First-principles data

amorphous SiO2 with 4.1 OH/nm², bis(ethylbenzene)molybdenum adsorbed on a full inhibitor layer of bis(dimethylamino)dimethylsilane (bound by SiMe2(NMe2)2 + H* → SiC4H12N* + C2H7N; 2.1 per nm²), 1.45 nm² cell
functional: transition-state theory on HSE06-D3(BJ)//r2SCAN+rVV10
remark: not checked against measurements; one patch of a glass that a learned potential made; the slab has a lower form; with estimated vibrations
Arrhenius E_des for intact molecular desorption at 250 °C: 0.65 eV
log10 of the first-order rate constant for molecular desorption in s⁻¹ at 150 °C: 10.7
log10 of the first-order rate constant for molecular desorption in s⁻¹ at 250 °C: 12.2